Relaxed structures from a DFT study of these cases:
- bulk polar (Pca21) Hf0.5Zr0.5O2; ordered alloy, stress-free
- bulk bcc Mo; stress-free
- a shorted capacitor of polar (Pca21) Hf0.5Zr0.5O2 (001) between Mo(110) electrodes; 8 cation planes thick, ordered alloy, bcc Mo strained to fit the film, abrupt single-domain model

They can include metastable forms, forms that only their symmetry keeps from distorting, and reference structures, such as a clean host or a free molecule. Many lattices were held, and may come from another functional. Learned potentials proposed many of the starting structures, and made any amorphous part.

A periodic stack of film and electrode (21 Hf, 55 Mo, 93 O, 6 Sc and 21 Zr atoms), relaxed in r2SCAN+rVV10 with its third lattice vector free:
196
Lattice="5.2453 0 0 0.0046 15.1053 0 -1.3932 3.5769 31.4872" pbc="T T T"
Hf 5.118 4.981 0.022
O 0.812 1.547 0.587
O 3.412 5.974 0.633
O 3.403 11.014 0.655
O 0.773 11.593 0.737
O 3.497 0.964 0.799
O 0.843 6.556 0.826
O 1.434 3.926 1.056
O 4.02 8.566 1.13
O 1.379 9.043 1.146
O 4.067 3.588 1.183
O 4.02 13.599 1.161
O 1.377 14.082 1.165
Hf 0.17 2.527 2.381
Zr 2.747 4.979 2.409
Zr 2.778 10.02 2.409
Hf 0.168 12.662 2.43
Hf 0.163 7.66 2.452
Zr 2.798 14.98 2.466
O 4.548 0.928 3.245
O 1.913 1.584 3.151
O 4.51 5.983 3.182
O 1.89 6.629 3.233
O 4.541 11.006 3.206
O 1.917 11.683 3.197
O 1.153 3.933 3.636
O 3.795 3.614 3.685
O 3.829 8.642 3.693
O 1.198 9.007 3.707
O 3.856 13.648 3.724
O 1.206 14.025 3.722
Zr 2.458 2.583 4.942
Hf -0.18 4.936 4.932
Zr 2.456 7.632 4.981
Hf -0.175 9.977 4.969
Zr 2.455 12.656 4.992
Hf -0.162 14.999 4.993
O 3.321 0.891 5.702
O 0.706 1.571 5.727
O 3.337 5.935 5.703
O 0.694 6.607 5.726
O 3.328 10.963 5.713
O 0.698 11.647 5.739
O 4.043 3.573 6.225
O 1.398 3.953 6.205
O 4.038 8.612 6.244
O 1.391 8.989 6.246
O 4.035 13.641 6.26
O 1.394 14.02 6.259
Hf 0.164 2.6 7.485
Zr 2.782 4.945 7.486
Hf 0.159 7.626 7.495
Zr 2.778 9.981 7.51
Hf 0.162 12.668 7.514
Zr 2.784 15.024 7.512
O 1.909 1.612 8.234
O 1.91 6.64 8.228
O 1.909 11.677 8.245
O 4.549 16.026 8.246
O 4.532 5.956 8.256
O 4.537 10.991 8.262
O 3.838 3.58 8.769
O 1.197 3.963 8.764
O 3.838 8.617 8.777
O 1.195 8.991 8.779
O 3.843 13.654 8.787
O 1.202 14.031 8.789
Zr 2.448 2.593 10.038
Hf -0.177 4.928 10.024
Zr 2.449 7.62 10.034
Hf -0.174 9.967 10.031
Zr 2.451 12.665 10.047
Hf -0.172 15.008 10.033
O 3.32 15.99 10.749
O 0.682 1.584 10.784
O 3.325 5.926 10.766
O 0.685 6.609 10.783
O 3.324 10.963 10.766
O 0.69 11.644 10.801
O 4.033 3.573 11.312
O 1.384 3.96 11.308
O 4.033 8.612 11.309
O 1.386 8.983 11.309
O 4.036 13.649 11.32
O 1.386 14.025 11.32
Hf 0.176 2.602 12.573
Zr 2.786 4.948 12.564
Hf 0.16 7.627 12.56
Zr 2.773 9.985 12.558
Hf 0.165 12.671 12.575
Zr 2.785 15.027 12.565
O 1.942 1.648 13.241
O 1.91 6.654 13.278
O 1.911 11.688 13.29
O 4.516 5.977 13.379
O 4.507 11.014 13.378
O 4.531 16.042 13.371
O 3.89 3.569 13.849
O 3.853 8.599 13.835
O 1.234 3.998 13.865
O 1.205 9.019 13.854
O 3.867 13.638 13.854
O 1.224 14.056 13.864
Zr 2.415 2.65 15.123
Hf -0.254 4.902 15.15
Zr 2.376 7.661 15.12
Hf -0.276 9.914 15.125
Zr 2.392 12.691 15.132
Hf -0.245 14.963 15.139
O 1.091 16.357 15.81
O 1.057 6.287 15.935
O 1.028 11.3 15.908
O 3.678 6.286 16.086
O 3.652 11.289 16.11
O 3.711 16.351 16.118
O 1.073 3.748 16.384
O 3.69 3.812 16.381
O 1.032 8.768 16.373
O 3.671 8.812 16.356
O 1.083 13.801 16.391
O 3.712 13.836 16.377
Sc -0.184 2.417 17.33
Sc 2.328 5.15 17.326
Sc -0.265 7.439 17.344
Sc 2.319 10.102 17.318
Sc -0.23 12.435 17.284
Sc 2.353 15.197 17.291
O 0.826 16.063 18.317
O 0.563 5.87 18.535
O 1.204 11.386 18.584
Mo 4.012 5.751 19.912
Mo -0.334 15.315 19.908
Mo 1.935 16.982 19.918
Mo 1.443 4.473 19.971
Mo 1.205 7.291 19.976
Mo 3.478 8.599 19.965
Mo 0.547 9.901 19.974
Mo 2.957 11.416 19.966
Mo 0.185 12.683 20.033
Mo 4.182 3.114 20.058
Mo 2.688 14.073 20.101
Mo 2.965 3.8 22.128
Mo 0.102 5.181 22.123
Mo 2.488 6.541 22.101
Mo -0.374 7.887 22.107
Mo 2.049 9.308 22.105
Mo -0.808 10.644 22.122
Mo 1.066 14.793 22.098
Mo 3.438 16.15 22.101
Mo 0.571 17.508 22.087
Mo 1.563 12.011 22.176
Mo 3.922 13.393 22.153
Mo -0.842 3.12 24.287
Mo 1.527 4.484 24.309
Mo 3.922 5.85 24.323
Mo 1.08 7.232 24.292
Mo 3.471 8.593 24.309
Mo 0.59 9.95 24.319
Mo 2.984 11.329 24.34
Mo 0.132 12.71 24.315
Mo 2.505 14.091 24.313
Mo -0.361 15.455 24.28
Mo 2.021 16.845 24.276
Mo 2.957 3.794 26.5
Mo 0.112 5.19 26.497
Mo 2.495 6.494 26.531
Mo -0.386 7.873 26.488
Mo 2.001 9.25 26.512
Mo -0.831 10.69 26.536
Mo 1.536 12.039 26.515
Mo 3.917 13.398 26.535
Mo 1.061 14.762 26.463
Mo 3.482 16.153 26.452
Mo 0.603 17.502 26.455
Mo 0.69 9.929 28.536
Mo 2.006 16.728 28.507
Mo -0.726 18.252 28.498
Mo 3.494 8.595 28.59
Mo 2.464 14.17 28.591
Mo 0.997 7.107 28.686
Mo 0.12 12.887 28.723
Mo -0.435 15.434 28.71
Mo 1.586 4.363 28.756
Mo 3.762 5.692 28.782
Mo 2.952 11.225 28.759
O -0.073 8.563 29.953
O 2.719 7.278 30.088
O 1.979 12.746 30.098
O -0.698 17.009 30.221
O -0.772 11.881 30.304
O 1.896 17.887 30.268
Zr 1.195 6.079 31.431
Zr 1.044 11.208 31.381
Hf 3.672 13.556 31.406
Zr 1.021 16.26 31.383
Hf 3.657 18.548 31.361

A periodic stack of film and electrode (21 Hf, 55 Mo, 93 O, 6 Sc and 21 Zr atoms), relaxed in r2SCAN+rVV10 with its third lattice vector free:
196
Lattice="5.2453 0 0 0.0046 15.1053 0 -1.1855 3.8437 31.723" pbc="T T T"
Sc 5.065 0.031 0.064
Sc 2.48 2.619 0.072
Sc 5.026 4.968 0.099
Sc 2.439 12.626 0.094
Sc 5.035 10.052 0.227
Sc 2.396 7.547 0.28
O 3.342 0.938 0.578
O 0.74 1.66 0.643
O 0.723 11.734 0.639
O 3.342 5.892 0.677
O 0.663 6.636 0.73
O 3.319 10.984 0.686
O 1.353 4.016 1.125
O 3.981 13.654 1.094
O 1.35 14.103 1.106
O 3.974 3.546 1.218
O 3.946 8.585 1.22
O 1.318 9.056 1.205
Hf 0.15 2.629 2.403
Zr 2.744 4.946 2.434
Hf 0.115 12.732 2.375
Zr 2.742 15.058 2.356
Hf 0.1 7.651 2.455
Zr 2.726 10.014 2.453
O 4.523 0.946 3.137
O 1.902 1.642 3.15
O 4.493 5.988 3.231
O 1.896 6.69 3.152
O 4.52 11.036 3.172
O 1.863 11.721 3.16
O 3.815 3.612 3.733
O 1.165 3.993 3.7
O 3.794 8.676 3.741
O 1.151 9.018 3.734
O 3.794 13.703 3.663
O 1.158 14.067 3.673
Zr 2.419 12.706 4.933
Hf 5.038 15.045 4.921
Zr 2.418 2.618 4.956
Hf 5.033 4.956 4.969
Zr 2.418 7.649 4.967
Hf 5.039 10.015 4.96
O 3.288 0.919 5.671
O 0.651 1.611 5.699
O 3.292 5.96 5.714
O 0.662 6.64 5.731
O 3.294 11.013 5.702
O 0.677 11.675 5.738
O 1.355 3.982 6.239
O 4.01 13.679 6.217
O 1.362 14.057 6.222
O 3.993 3.603 6.256
O 4.008 8.655 6.261
O 1.363 9.017 6.255
Hf 0.13 2.63 7.483
Zr 2.744 4.978 7.497
Hf 0.13 7.666 7.494
Zr 2.745 10.018 7.49
Hf 0.13 12.71 7.48
Zr 2.753 15.054 7.473
O 1.889 1.653 8.2
O 1.879 6.68 8.237
O 4.52 16.05 8.22
O 4.501 5.997 8.257
O 4.491 11.049 8.287
O 1.864 11.695 8.265
O 3.811 3.619 8.777
O 1.162 3.999 8.773
O 3.801 8.668 8.795
O 1.163 9.028 8.792
O 3.807 13.688 8.756
O 1.172 14.061 8.767
Zr 2.406 2.637 10.016
Hf -0.215 4.975 10.024
Zr 2.417 7.647 10.034
Hf -0.201 10.004 10.021
Zr 2.436 12.695 10.028
Hf -0.201 15.049 10.002
O 0.642 1.638 10.736
O 3.27 16.014 10.693
O 3.275 5.952 10.751
O 0.636 6.675 10.767
O 0.682 11.655 10.826
O 3.344 11.033 10.864
O 3.983 3.607 11.308
O 1.343 4.01 11.305
O 4.017 8.661 11.339
O 1.372 9.027 11.343
O 4.014 13.679 11.285
O 1.359 14.049 11.299
Hf 0.137 2.656 12.544
Hf 0.137 12.705 12.543
Zr 2.759 15.102 12.517
Zr 2.757 4.967 12.573
Hf 0.141 7.649 12.57
Zr 2.764 9.979 12.579
O 1.92 1.709 13.191
O 1.919 6.728 13.221
O 4.577 16.015 13.183
O 4.533 5.954 13.261
O 1.864 11.691 13.269
O 4.397 11.163 13.663
O 3.83 3.577 13.846
O 3.86 13.722 13.786
O 1.225 14.033 13.82
O 1.178 4.028 13.853
O 3.849 8.659 13.884
O 1.196 9.048 13.908
Zr 2.536 12.695 14.981
Hf -0.218 15.077 15.025
Zr 2.359 2.653 15.094
Hf -0.264 4.946 15.105
Zr 2.381 7.559 15.113
Hf -0.183 9.907 15.173
O 3.202 15.963 15.56
O 0.594 16.774 15.641
O 3.163 5.818 15.653
O 0.561 6.69 15.735
O 1.125 11.432 15.845
O 1.351 13.938 16.251
O 3.889 3.521 16.417
O 1.186 4.034 16.428
O 3.878 8.605 16.39
O 3.999 13.726 16.399
O 1.306 8.926 16.55
O 3.918 11.208 16.515
Hf 0.198 12.552 17.329
Zr 2.674 15.124 17.499
Hf 0.084 2.597 17.593
Zr 2.722 4.772 17.686
Hf 0.035 7.63 17.659
Zr 2.745 9.91 17.685
O 1.985 16.991 17.901
O 4.559 15.883 17.951
O 4.059 6.152 18.103
O 1.415 6.279 18.458
O 1.613 11.446 18.479
O 1.114 14.051 18.72
Mo -0.539 15.823 20.018
Mo 2.03 17.336 20.005
Mo 0.661 10.255 20.104
Mo 4.319 3.489 20.204
Mo 1.408 4.856 20.172
Mo 3.983 6.251 20.205
Mo 1.278 7.618 20.172
Mo 3.647 8.953 20.192
Mo 3.013 11.752 20.189
Mo 0.016 13.071 20.313
Mo 2.432 14.464 20.309
Mo 0.593 2.772 22.28
Mo 2.958 4.166 22.309
Mo 0.126 5.549 22.319
Mo 2.511 6.914 22.326
Mo -0.325 8.281 22.345
Mo 2.047 9.673 22.314
Mo -0.802 11.01 22.328
Mo 3.946 13.779 22.348
Mo 1.061 15.194 22.315
Mo 3.441 16.536 22.3
Mo 1.563 12.376 22.351
Mo -0.837 3.481 24.489
Mo 1.545 4.846 24.506
Mo 3.938 6.214 24.514
Mo 1.088 7.586 24.495
Mo 3.467 8.959 24.524
Mo 0.593 10.334 24.516
Mo 2.98 11.717 24.519
Mo 0.116 13.095 24.503
Mo 2.488 14.481 24.524
Mo -0.375 15.856 24.503
Mo 2.034 17.229 24.488
Mo 2.986 4.181 26.719
Mo 0.127 5.525 26.701
Mo 2.499 6.863 26.716
Mo -0.384 8.222 26.699
Mo 2 9.618 26.698
Mo -0.815 11.061 26.715
Mo 1.566 12.433 26.723
Mo 3.951 13.819 26.71
Mo 1.093 15.189 26.694
Mo 3.472 16.543 26.681
Mo 0.603 17.902 26.678
Mo 3.476 8.998 28.747
Mo 0.504 10.273 28.74
Mo -0.801 3.522 28.787
Mo 1.5 4.756 28.835
Mo 2.882 11.68 28.803
Mo 0.114 13.264 28.839
Mo -0.291 15.941 28.844
Mo 2.048 17.189 28.824
Mo 1.083 7.503 28.861
Mo 2.559 14.599 28.851
Mo 3.988 6.242 28.973
O 1.116 11.779 30.026
O 3.593 13.14 30.071
O 2.787 7.626 30.2
